DFT results

A complex of substitutional Te and substitutional Al in diamond cubic elemental silicon in Fd-3m (charge 0, spin 1/2, about C3v symmetry, nucleus: Si with 4 Si at 2.36 Å, 4.26 Å from the atom with the most spin, mean of 3 alike) was studied in DD-PBE0 on HSE06 geometries (remark: the cell is far too small for this state; rough, as it's sensitive to the k-mesh; the isotropic part lacks core polarization), where its isotropic ²⁹Si hyperfine coupling a equals -13.1 MHz and its axial ²⁹Si hyperfine coupling b (A∥ = a + 2b) equals 0.08 MHz.
Within DD-PBE0 on HSE06 geometries, a complex of a Ge-for-Si substitution and a Be-for-Si substitution in 4H-carborundum in P6_3mc (4H polytype, charge -1, spin 1/2, on the hexagonal site of Si and the hexagonal site of Si, about C1 symmetry, nucleus: Si with 4 C at 1.85 to 1.90 Å, 1.85 Å from the atom with the most spin, mean of 2 alike) (remark: the isotropic part lacks core polarization) is found to have an isotropic ²⁹Si hyperfine coupling a of 22.1 MHz and an axial ²⁹Si hyperfine coupling b (A∥ = a + 2b) of 0.44 MHz.